{"compound": "α-cristobalite SiO2(101) surface with 4.9 single silanol groups per nm²", "system": "surface O atom (bonded to Si, and to Hf of the adsorbate; 0.3 Å below the adsorbate-free surface's top heavy atom) beside the adsorbed product of the step O-HfCl2(OH)* + H2O → O-HfCl(OH)2* + HCl (earlier: HfCl4 binds at O-H and loses Cl as HCl, then H2O replaces the grafted group's Cl with OH, releasing HCl), coverage 0.61 × 10¹⁴ cm⁻²", "method": "r2SCAN on r2SCAN+rVV10 geometries", "remark": "the product may have lower forms", "Q_Bader of O (ground state) [e]": -1.44, "atoms-in-molecules (AIM) charge on O with the core vacancy present and its charge counted [e]": -0.82}